First-principles data

Formula & Space group & Case & Functional & Remark & Result \\
\hline
triclinic (NH4)3NaLiAl7SnF30 & P1 & start: r²SCAN & derived from DFT (r2SCAN) & - & band gap of the r2SCAN run from which G0W0 starts 5.67 eV \\
orthorhombic BaMnZn2GeAs & Cmcm & - & r²SCAN & - & energy of formation -0.6 eV/atom \\
trigonal AuSbS3 & P31m & - & r2SCAN+rVV10 & - & volume 25 Å³/atom \\
cubic Mn22AgB6 (manganese silver boride) & Fm-3m & - & r²SCAN & - & density 6.96 g/cm³; cohesive energy 3.96 eV/atom; states at Fermi level 0.551 per eV per atom \\
orthorhombic Zr2MoReN4 (zirconium molybdenum rhenium nitride) & Pmn21 & - & r²SCAN & - & energy of formation -1.1 eV/atom \\
tetragonal ordered Hg0.4Cd0.6Se0.2S0.8(001) surface & I-4m2 & - & r2SCAN+rVV10 & may be polar & surface energy 1.4 J/m2 \\
triclinic NiAuNO5 & P1 & - & r2SCAN+rVV10 & the magnetic order is undecided & net moment 0.1 μB/atom \\
triclinic Sb4B19O2N17Br5F(001) surface & P1 & - & r2SCAN+rVV10 & - & surface energy 0.1 J/m2 \\
tetragonal Sr3La2Sb4 (strontium lanthanum antimonide) & P41212 & - & r²SCAN & - & energy of formation -1.4 eV/atom \\
orthorhombic HfTa2O7 (hafnium tantalum oxide) & Pnna & - & r2SCAN+rVV10 & - & volume 12 Å³/atom \\
hexagonal CoFeF6 (cobalt iron fluoride) & P6/m & - & r2SCAN+U & - & magnetisation with spins free to turn 0.00 T; net moment per magnetic atom with spins free to turn 0.00 μB \\
TcMn4OsZn2C & Pmmm & - & r2SCAN, by a search for non-collinear orders & - & net moment with spins free to turn 12.29 μB per formula unit \\
tetragonal Cu3Zn2O5 (copper zinc oxide) & P-4m2 & - & r²SCAN & - & calculated band gap 0.4 eV \\
NiMnO3 & R3c & - & r²SCAN & - & energy of formation -1.7 eV/atom \\
MgPdInSb3 & Imm2 & - & r2SCAN+rVV10 & - & net moment 0.0 μB/atom \\
orthorhombic MnSi2Bi & Cmcm & - & r2SCAN+rVV10 & - & energy of formation 0.2 eV/atom \\